Task: estimate the transition-state theory on rev-vdW-DF2//r²SCAN+rVV10 (no better than guessing on published processes) result for the initial uptake of Mo(CO)6 with no inhibitor on bare Mo(110) vs. a-HfO2 (6.7 OH/nm²) (at 10 Pa precursor) (remark: this method missed its lab check on sticking probabilities; first steps on ideal surfaces, not a film's selectivity; one patch of a glass that a learned potential made; this approach missed its lab check on selectivity; uptake on Mo(110) may be too high).
Answer: log10 of the uptake rate on Mo(110) over that on HfO2 (150 °C) 11.9, log10 of the uptake rate on Mo(110) over that on HfO2 (250 °C) 10.4 and log10 of the uptake rate on Mo(110) over that on HfO2 (350 °C) 9.4